Simulation summary

Sc3Ir5B2 in P4/mbm, Mössbauer hyperfine parameters of 193Ir by r2SCAN => mean isomer shift δ with respect to metallic iridium 0.22 mm/s
Ca2Y in Cmcm by r2SCAN => bulk resistivity times mean free path along the axis where the product is largest 56.5 ×10⁻¹⁶ Ω m²
Sc6Ru7Al16 in Fm-3m by r2SCAN => Sc-3d N(E_F) per eV per Sc atom 0.90, Ru-4d N(E_F) per eV per Ru atom 0.64, Al-3p N(E_F) per eV per Al atom 0.36
Cs4H2ClF in Imma by r²SCAN+rVV10 => average Bader volume of Cs 40.1 Å^3, average Bader volume of H 20.9 Å^3, average Bader volume of Cl 36.1 Å^3, average Bader volume of F 20.2 Å^3
Y5Rh6Zn in Immm by r2SCAN => wavelength of the dip in reflectivity 440 nm, reflectance at the dip 35 %
potassium hexafluoroplatinate in P-3m1 by r²SCAN + SOC => VB spin splitting 0.00 meV, coefficient α of the SOC-induced valence-band spin splitting 0.00 eV Å, spin-splitting energy ΔE (CB) 0.00 meV, spin-splitting coefficient α for conduction electrons 0.00 eV Å
Ca5Mg4Zn in P4/mmm by r2SCAN => σ_abs/V for a small spherical nanoparticle in water at λ = 400–700 nm 34 μm²/μm³, σ_abs/V for a small spherical nanoparticle in water at λ = 700–1350 nm 7.7 μm²/μm³
SrAg(SO4)2 in P-1 by r2SCAN => effective mass of electrons 18.00 m_0
K2NaIrCl6 in I4/m by r²SCAN+rVV10 => formation energy from the elements -1.66 eV atom⁻¹
ThPaNi2As2 in P-3m1 by r2SCAN => As-4p N(E_F) per eV per As atom 0.078
Ca3Cu2Si4O14 in C2/c by r2SCAN (remark: elastically unstable) => single-crystal elastic constant C44 -2.7 GPa, single-crystal elastic constant C55 45.6 GPa, single-crystal elastic constant C66 16.6 GPa, single-crystal elastic constant C15 -22.4 GPa, single-crystal elastic constant C25 15.4 GPa, single-crystal elastic constant C35 -5.0 GPa
Rb2CuRhF6 in Fm-3m by r2SCAN => principal EFG component V_zz at the Rb site 0.00 ×10²¹ V/m², principal EFG component V_zz at the Cu site 0.00 ×10²¹ V/m², principal EFG component V_zz at the Rh site 0.00 ×10²¹ V/m², principal EFG component V_zz at the F site 16.2 ×10²¹ V/m², EFG asymmetry (F) 0.00